Q: What does r2SCAN-D4//rev-vdW-DF2 give for the sublimation 1/2 Mg2(C8H17N2)4(s) → MgC16H34N4(g) (C8H17N2 has SMILES CC[N-]C(C)=NC(C)(C)C) (molecular crystal, space group P21/c, 4 formula units per primitive cell, an ordered model of a disordered crystal) (remark: the same calculation in rev-vdW-DF2 missed its lab check on differences between like compounds)?
A: The static sublimation energy without vibrational contributions is 132.6 kJ/mol and the sublimation enthalpy at 298 K, estimated as the static lattice energy magnitude minus 2RT is 127.7 kJ/mol.

Task: estimate the PBE0-D4//rev-vdW-DF2 result for the sublimation Mg2(tBu)4(s) → Mg2(tBu)4(g) (molecular crystal, space group P21/c, 4 formula units per primitive cell) (remark: the same calculation in rev-vdW-DF2 missed its lab check on differences between like compounds).
Answer: static sublimation energy without vibrational contributions 98.9 kJ/mol, sublimation enthalpy at 298 K, estimated as the static lattice energy magnitude minus 2RT 93.9 kJ/mol and van der Waals (D4) contribution to the static-lattice sublimation energy 112.7 kJ/mol

Q: What does r2SCAN+rVV10//rev-vdW-DF2 give for the sublimation Ti2(thd)2(OiPr)6(s) → Ti2(thd)2(OiPr)6(g) (molecular crystal, sp. gr. P1̄, primitive cell with 1 formula unit, packing borrowed from the Hf analogue (hypothetical), fully ordered model of a disordered crystal) (remark: the same calculation in rev-vdW-DF2 missed its lab check on differences between like compounds)?
A: The static sublimation energy without vibrational contributions is 212.0 kJ/mol and the solid-to-gas enthalpy change at 298 K is 210.1 kJ/mol.

Task: estimate the rev-vdW-DF2 result for solid Re(C8H7)(CO)3 (C8H7 has SMILES C1=Cc2ccc[c-]2C1) (molecular crystal, space group P-1, 2 formula units per primitive cell) (remark: this method missed its lab check on differences between like compounds; this functional's sublimation energies depend on the pseudopotentials).
Answer: static sublimation energy without vibrational contributions 104.6 kJ/mol, solid-to-gas enthalpy change at 298 K 99.0 kJ/mol, cohesive energy of the crystal relative to unrelaxed molecules 107.3 kJ/mol and energy of the gas-phase optimised molecule relative to the isolated molecule in its crystal conformation -2.7 kJ/mol

Task: estimate the rev-vdW-DF2 result for solid Ru(C15H19)2 (C15H19 has SMILES CC(C)c1c[c-](C(C)C)c2ccccc12) (hypothetical P21/c molecular crystal with 4 formula units in the primitive cell, packing taken from the Fe analog) (remark: this method missed its lab check on differences between like compounds; this functional's sublimation energies depend on the pseudopotentials).
Answer: static sublimation energy without vibrational contributions 147.7 kJ/mol, sublimation enthalpy at 298 K, estimated as the static lattice energy magnitude minus 2RT 142.8 kJ/mol, cohesive energy of the crystal relative to unrelaxed molecules 155.2 kJ/mol and energy of the gas-phase optimised molecule relative to the isolated molecule in its crystal conformation -7.5 kJ/mol

Q: What does r2SCAN+rVV10//rev-vdW-DF2 give for the sublimation of 1/2 mol of solid Mn₂(C₈H₂₀O₄Sb)₄ to give 1 mol of gaseous MnC₁₆H₄₀O₈Sb₂ (molecular solid, P1̄, 1 f.u. per primitive cell) (remark: the same calculation in rev-vdW-DF2 missed its lab check on differences between like compounds)?
A: The static sublimation energy without vibrational contributions is 221.0 kJ/mol and the sublimation enthalpy at 298 K, estimated as the static lattice energy magnitude minus 2RT is 216.1 kJ/mol.

Q: What does r2SCAN-D4//rev-vdW-DF2 give for solid Fe(C8H15N2O)2 (C8H15N2O has SMILES CC([O-])=C(C)N=NC(C)(C)C) (molecular crystal, space group P21, 6 formula units per primitive cell) (remark: the same calculation in rev-vdW-DF2 missed its lab check on differences between like compounds)?
A: The static sublimation energy without vibrational contributions is 115.1 kJ/mol, the sublimation enthalpy at 298 K, estimated as the static lattice energy magnitude minus 2RT is 110.1 kJ/mol and the van der Waals (D4) contribution to the static-lattice sublimation energy is 79.6 kJ/mol.

Q: What does PBE0-D4//rev-vdW-DF2 give for solid Ti(hmds)2(NMe2)Cl (hypothetical P21/c molecular crystal with 8 formula units in the primitive cell, packing taken from the Zr analog) (remark: the same calculation in rev-vdW-DF2 missed its lab check on differences between like compounds)?
A: The static sublimation energy without vibrational contributions is 110.4 kJ/mol, the sublimation enthalpy at 298 K, estimated as the static lattice energy magnitude minus 2RT is 105.5 kJ/mol and the van der Waals (D4) contribution to the static-lattice sublimation energy is 130.1 kJ/mol.

Task: estimate the r2SCAN+rVV10//rev-vdW-DF2 result for solid Ti(C11H21Si2)2(NH2) (C11H21Si2 has SMILES C[Si](C)(C)c1cc[c-]([Si](C)(C)C)c1) (molecular crystal, space group P21/c, 4 formula units per primitive cell) (remark: the same calculation in rev-vdW-DF2 missed its lab check on differences between like compounds).
Answer: static sublimation energy without vibrational contributions 151.8 kJ/mol and sublimation enthalpy at 298 K, estimated as the static lattice energy magnitude minus 2RT 146.8 kJ/mol

Q: What does PBE0-D4//rev-vdW-DF2 give for the sublimation Ir2(cod)2Cl2(s) → Ir2(cod)2Cl2(g) (molecular crystal, space group Pbca, Z = 8) (remark: the same calculation in rev-vdW-DF2 missed its lab check on differences between like compounds)?
A: The static sublimation energy without vibrational contributions is 128.1 kJ/mol, the sublimation enthalpy at 298 K, estimated as the static lattice energy magnitude minus 2RT is 123.1 kJ/mol and the van der Waals (D4) contribution to the static-lattice sublimation energy is 148.2 kJ/mol.

Task: estimate the PBE0-D4//rev-vdW-DF2 result for solid Lu(C15H26NSi)(C4H14NSi2)2 (C15H26NSi has SMILES Cc1c(C)c(C)[c-]([Si](C)(C)N2CCCC2)c1C, C4H14NSi2 has SMILES C[SiH](C)[N-][SiH](C)C) (molecular crystal, space group P21/c, 4 formula units per primitive cell) (remark: the same calculation in rev-vdW-DF2 missed its lab check on differences between like compounds).
Answer: static sublimation energy without vibrational contributions 142.7 kJ/mol, sublimation enthalpy at 298 K, estimated as the static lattice energy magnitude minus 2RT 137.7 kJ/mol and van der Waals (D4) contribution to the static-lattice sublimation energy 167.4 kJ/mol